DFT results

formula; symmetry; case; method; remark; result
fluorine incorporated at one lattice site of the aluminum plane that terminates the (001) surface of theta-phase CuAl2; -; F moves off-site on relaxation; r2SCAN+rVV10 on rescaled rev-vdW-DF2 geometries; "the same calculation in rev-vdW-DF2 missed its lab check on pure metals; metastable, as the impurity lies lower away from the site"; "F_Al defect formation energy with chemical potentials fixed by gas-phase HF minus ½ H2 for F and the elemental solid for Al -1.49 eV; energy of the impurity at this site relative to the same kind of site 4.7 Å deep (negative means more stable here) -1.71 eV"
OH⁻ + AlH fragmentation channel in DEA to gaseous AlH(OH); -; -; B2GP-PLYP-D3(BJ)//ωB97X-D3(BJ); not checked against measurements; thermochemical onset at 0 K 2.33 eV
beta-Ga2O3; C2/m; vacancy on the O sublattice next to a S-for-O substitution, net charge +2, at one O lattice position having 4 Ga atoms 1.87 to 2.07 Å away and another having 3 Ga atoms 1.84 to 1.94 Å away; DFT-r2SCAN; such values missed their lab check, which had only other elements; "Ga 2p binding energy shift relative to defect-free bulk in the initial-state approximation (single atom 1.8 Å from the defect centre) 1.23 eV; Ga 2p binding energy shift relative to defect-free bulk in the initial-state approximation (single atom 2.7 Å from the defect centre) 0.99 eV; Ga 2p binding energy shift relative to defect-free bulk in the initial-state approximation (single atom 2.8 Å from the defect centre) 0.78 eV; initial-state Ga 2p ΔBE referenced to the defect-free host (1 atom, distance to defect center 2.9 Å, algebraic minimum over 2 nonequivalent sites at that distance) 0.55 eV; Ga 2p BE(defective) − BE(pristine), initial state only, single atom, higher-valued of 2 kinds of site at 2.9 Å from the defect centre 0.86 eV; initial-state Ga 2p ΔBE referenced to the defect-free host (1 atom, distance to defect center 3.4 Å, algebraic minimum over 2 nonequivalent sites at that distance) 0.88 eV"
single W adatom on free-standing graphene with a divacancy whose reconstruction gives three five-membered and three seven-membered rings; -; -; rev-vdW-DF2 on r2SCAN+rVV10 geometries; the same calculation in r2SCAN+rVV10 missed its lab check; "binding energy at the most stable site, relative to the free atom (positive = bound) 3.33 eV; energy of the transition state for crossing the sheet, with the free atom as zero -0.60 eV; energy relative to an adatom on the pristine sheet at its deepest site -2.65 eV; energy of the penetration transition state referenced to the adatom on the pristine sheet 0.07 eV"